Computed values

Task: estimate the r2SCAN+rVV10 result for an I atom (bonded to Hf, and to 2 Ru of the surface; one of 2 alike) of intact adsorbed HfI4 on bare (0001)-oriented ruthenium surface (θ = 0.99 nm⁻²) (remark: partly dissociated, with a bond stretched by over 18%).
Answer: interatomic distance between bonded I and Hf atoms 3.08 Å, shortest I–Ru bond length to the surface 2.74 Å, largest I(adsorbate)–Ru(surface) bond distance 2.84 Å and vertical position with respect to the top non-H surface atom prior to adsorption 2.5 Å

Task: estimate the r2SCAN+rVV10 result for an I atom (bonded to Hf, and to 3 Mo of the surface) of intact adsorbed HfI4 on Mo(110)-(2×1)-O (θ = 1/2, 3-fold hollow sites) (θ = 0.89 nm⁻²).
Answer: interatomic distance between bonded I and Hf atoms 3.00 Å, shortest I–Mo bond length to the surface 2.93 Å, largest I(adsorbate)–Mo(surface) bond distance 3.20 Å and vertical position with respect to the top non-H surface atom prior to adsorption 1.5 Å

Q: What does r2SCAN+rVV10 give for an I atom (in HfI2; bonded to Hf) of the adsorbed product of the step O-H* + O-HfI3* → (O)2HfI2* + HI (earlier: HfI4 binds at O-H and loses I as HI) on hydroxylated monoclinic HfO₂(1̄11) surface (2.3 terminal OH/nm², 2.3 bridging OH/nm²) (θ = 0.76 nm⁻²) (remark: the product may have lower forms)?
A: The interatomic distance between bonded I and Hf atoms is 2.73 Å and the vertical position with respect to the top non-H surface atom prior to adsorption is 3.0 Å.

Task: estimate the r2SCAN+rVV10 result for an I atom (in HfI3; bonded to Hf, and to Ir of the surface; one of 3 alike) of reacted HfI4 (split into HfI3 (on Ir) and I (on Ir)) on bare (111)-oriented iridium surface (θ = 0.98 nm⁻²) (remark: other products may be lower).
Answer: interatomic distance between bonded I and Hf atoms 2.92 Å, length of the I-Ir bond to the substrate 2.78 Å and vertical position with respect to the top non-H surface atom prior to adsorption 2.8 Å

Q: What does r2SCAN+rVV10 give for an I atom (bonded to Hf, and to Al and 2 Ru of the surface; one of 2 alike) of intact adsorbed HfI4 on clean (110) surface of RuAl (θ = 1.00 nm⁻²) (remark: partly dissociated, with a bond stretched by over 18%)?
A: The interatomic distance between bonded I and Hf atoms is 3.28 Å, the length of the I-Al bond to the substrate is 2.84 Å, the shortest I–Ru bond length to the surface is 2.92 Å, the largest I(adsorbate)–Ru(surface) bond distance is 2.93 Å and the vertical position with respect to the top non-H surface atom prior to adsorption is 2.4 Å.

Task: estimate the r2SCAN+rVV10 result for an I atom (bonded to Hf; accepting an H bond from O; one of 4 alike) of intact adsorbed HfI4 on TiN(111) slab capped by a complete O plane in place of the next N plane, with one O–H bond per three capping O atoms (θ = 1.08 nm⁻²) (remark: an idealized termination).
Answer: interatomic distance between bonded I and Hf atoms 2.83 Å, r(H···A) as hydrogen-bond acceptor from O–H 2.39 Å and vertical position with respect to the top non-H surface atom prior to adsorption 2.9 Å

Q: What does r2SCAN+rVV10 give for an I atom (bonded to Hf; one of 4 alike) of intact adsorbed HfI4 on (101) face of alpha-cristobalite SiO₂ carrying 4.9 hydroxyls per square nanometre as single silanols (θ = 0.61 nm⁻²)?
A: The interatomic distance between bonded I and Hf atoms is 2.68 Å and the vertical position with respect to the top non-H surface atom prior to adsorption is 1.9 Å.